Simulation summary

compound & space group & functional & result \\
\hline
orthorhombic strontium monogermanide & No. 62 & DFT (r2SCAN) & Sr 4d PDOS at EF (states/eV/Sr atom) 0.26; Ge 4s PDOS at EF (states/eV/Ge atom) 0.021; Ge 4p PDOS at EF (states/eV/Ge atom) 0.14 \\
tetragonal Ca₂NiZn₇ & No. 115 & DFT (r2SCAN) & Ca 3d PDOS at EF (states/eV/Ca atom) 0.60; Ni 3d PDOS at EF (states/eV/Ni atom) 0.63; Zn 3d PDOS at EF (states/eV/Zn atom) 0.007 \\
SrCaAl & Pnma & DFT (r2SCAN) & Sr 4d PDOS at EF (states/eV/Sr atom) 0.51; Ca 3d PDOS at EF (states/eV/Ca atom) 0.41; Al 3p PDOS at EF (states/eV/Al atom) 1.15 \\
orthorhombic Y₃Pd₅Si & No. 74 & DFT (r2SCAN) & Y 4d PDOS at EF (states/eV/Y atom) 0.58; Pd 4d PDOS at EF (states/eV/Pd atom) 0.14; Si 3p PDOS at EF (states/eV/Si atom) 0.43 \\